Q: What does r²SCAN give for Cu at a substitutional site in Ag (Fm-3m, no. 225)?
A: The Bader charge on Cu is 0.12 e, the atomic magnetic moment of copper is 0 μ_B and the d_min(Cu-Ag) is 2.85 Å.

Q: What does r²SCAN on r²SCAN+rVV10 geometries give for a surface Cu atom (bonded to H and 9 Cu, and to Si of the adsorbate; 0.2 Å above the adsorbate-free surface's top heavy atom) beside the adsorbed product of the step SiH2* → SiH* + H* (earlier: SiH4 dissociates at its bond to H, then the fragment gives H to the face) on bare Cu(111) (coverage 1.14 per nm²) (remark: the product may have lower forms)?
A: The Bader charge on Cu in the ground state is 0.12 e and the Q_Bader of Cu (final state, incl. core-hole charge) is 0.62 e.

Q: What does r²SCAN give for a defect pair of Cl incorporated on the O sublattice and Zn incorporated on the Cu sublattice in cuprite Cu2O (charge 0)?
A: The Bader effective charge of an individual Cu atom at a distance of 4.6 Å from the defect center is 0.54 e.

Task: estimate the r²SCAN result for Cu incorporated on the Mo sublattice in Mo3Al (Pm-3n, no. 223).
Answer: Bader charge on Cu -0.48 e, atomic magnetic moment of copper 0 μ_B, relaxation volume -1.3 Å^3, d_min(Cu-Mo) 2.53 Å and d_min(Cu-Al) 2.71 Å

Task: estimate the r²SCAN (VASP) result for interstitial Cu atom at an intrinsic stacking fault (ISF) on (111) in SiC (F-43m, no. 216) (charge +1).
Answer: QTAIM charge of Cu at the energetically most favorable site in the fault 0.3 e, distance from Cu to its nearest C neighbour at the most energetically favourable site in the fault 1.952 Å, Bader charge of Cu far from the fault 0.3 e and shortest nearest-neighbour distance d(Cu–C) at a site remote from the fault 1.967 Å